formula, space group, functional, remark, net spin moment [Bohr magnetons per atom]
scandium oxide Sc₂O₃, Fddd, PBE, -, 0.00
calcium lutetium copper sulfide CaLuCuS₃, Cmcm, HSEsol, -, 0.00
MnFe₆Ga intermetallic, Fm3̄m, r²SCAN, -, 1.27
TiOI, Pmmn, r²SCAN+U+rVV10, the magnetic order is undecided, 0.33
Sr3Ir4Sn4, I-43m, r²SCAN, -, 0.00
La6OsI10, P-1, PBE, -, 0.00
yttrium iron germanide YFe₂Ge₂, I4/mmm, r²SCAN, -, 1.06
LiLaTe2, I41/amd, r²SCAN+rVV10, -, 0.00
Ba2ErInSe3S2, Cmc21, PBE, 4f moments left out, 0.00
Sr7Hg4Cd3, P4/mmm, r²SCAN, -, 0.00
lithium aluminum sulfide LiAlS₂, Pmc2₁, r²SCAN, -, 0.00
potassium manganese chloride K₂MnCl₄, Fd3̄m, r²SCAN+U+rVV10, the magnetic order is undecided, 0.00